According to r²SCAN, NiIrZn2 (Fm-3m) has a theoretical E_g of 0.00 eV.
According to r²SCAN, ScCo6Ga6 (Immm) has a theoretical E_g of 0.00 eV.
According to HSE, Sn2Sr3S7 (Pbam) has a theoretical E_g of 1.21 eV.
According to HSE, vanadium fluorophosphate (P-1) has a theoretical E_g of 2.45 eV.
At the HSE level, GaFr3F6 (Fm-3m) shows a theoretical E_g of 7.30 eV.
At the HSE level, YNaGeCl6 (P-31c) shows a theoretical E_g of 5.19 eV.
According to r2SCAN+U, ZrCrF6 (I4/mmm) has a theoretical E_g of 1.77 eV.
At the HSE level, vanadyl trifluoride (Cm) shows a theoretical E_g of 4.95 eV.